First-principles data

We ran HSE06 on a Ga vacancy near the interface of Al2O3 on GaN(0001) (depth 0.8 Å in GaN, interface 1 = Ga-polar (0001) GaN meeting Al₂O₃, 3 N + 1 O nearest neighbours) (remark: one site in one model; a metastable level; a broken-symmetry spin state; this method missed its lab check) and found that its (0/-1) charge transition level above the VBM of GaN is 1.13 eV, its trap level (0/-1) below EC of GaN is 2.08 eV, its thermodynamic charge-state transition energy (0/-1) measured from the valence band top of amorphous Al₂O₃ is 1.55 eV and its Ec − E(0/-1), amorphous Al₂O₃ is 3.89 eV. We ran r²SCAN on an O vacancy near the interface of SiO₂ on the polar faces of GaN (Ga-face (0001) GaN/a-SiO₂ interface 1, 0.7 Å into the SiO₂) (remark: one site in one model; a metastable level in HSE06; the same calculation in HSE06 missed its lab check) and found that its (+2/+1) charge transition level above the VBM of GaN is 1.37 eV and its (+1/0) charge transition level above the VBM of GaN is 0.98 eV. When interstitial H near the interface of pseudomorphic Al0.25Ga0.75N on GaN(0001) (5.3 Å into the GaN from interface 1, the Ga face, (0001), of GaN against Al0.25Ga0.75N, bonded to 1 N at charge +1, bonded to 3 Ga at charge -1) is calculated with r²SCAN (remark: one site in one model; one charge is only metastable; the same calculation in HSE06 missed its lab check), the (+1/0) charge transition level above the VBM of GaN is 3.03 eV.